Calculated properties

r2SCAN+rVV10 gives the band of the Si-O stretch of OH bonded to Hf and Si (one mode per cell) at the reacting site before the step O-HfCl3* + NH3 → O-HfCl2(NH2)* + HCl (earlier: HfCl4 binds at O-H and loses Cl as HCl) on α-cristobalite SiO₂(101) with a single-silanol density of 4.9 nm⁻² (1.6 nm² cell) (remark: such values missed their lab check in r2SCAN+rVV10; less sure, as it couples to atoms that were held) an ω_harm of 830 cm-1 and a harmonic freq. (deuterated, H → D) of 808 cm-1.